DFT results

| compound | system | method | remark | result |
|---|---|---|---|---|
| HfS2 (P-3m1) with 1.04% of the S sites occupied by Cl (3.1×10²⁰ cm⁻³) | layered crystal in bulk form, neutral dopant superlattice, r2SCAN+rVV10 cell parameters of the undoped host, SOC excluded | TASK on r²SCAN+rVV10 geometries | not checked against measurements | number of free electrons donated by each dopant atom 1 |
| I-substituted β-Ga2O3 (C2/m, I on O sites, I/(I+O) = 5.56 at.%, 3.2×10²¹ cm⁻³) | periodic charge-neutral dopants, site bordering 3 Ga (1 fourfold-coordinated), lattice of the undoped crystal from r2SCAN, no spin-orbit coupling | HSE06 on r²SCAN geometries | not checked against measurements | number of free electrons donated by each dopant atom 1; calculated intrinsic band gap of the host material 4.151 eV |
| W-doped InGaZnO4 (R3m, 4% of Zn sites, 4.9×10²⁰ cm⁻³) | Ga and Zn in separate layers, periodic neutral dopants, undoped r2SCAN lattice, site symmetry 3m, no SOC | TASK on r²SCAN geometries | not checked against measurements; one dopant per cell can't show mixed charge states | number of free electrons donated by each dopant atom 2 |
| anatase-phase TiO2 (space group I41/amd) with 1.56% of the O atoms replaced by Cl (9.1×10²⁰ cm⁻³) | neutral-dopant supercell, cell held at the pristine r2SCAN lattice, mirror-only site symmetry, spin-orbit coupling omitted | r²SCAN | not checked against measurements; another form is close in energy, and other methods may prefer it | number of free electrons donated by each dopant atom 1 |